DFT results

Tl2AgSb (Amm2) by GGA-PBEsol -> DOS within ~0.2 eV of EF 0.328 states/eV per atom
tetragonal Si₃C₂ (I4̄m2) by OFR2 -> DOS within ~0.2 eV of EF 0.417 states/eV per atom
orthorhombic Pt₃Cu₃Al₂ (Pmmm) by EAM (force field) (remark: doubtful: it relaxed to a cell whose proportions differ from the given one's by over 8%; without LO-TO splitting) -> maximum zone-center phonon frequency (no LO-TO splitting) 301 1/cm
cubic BeMg₃S₄ (P4̄3m) by HSE06 -> electron band mass 0.31 m_e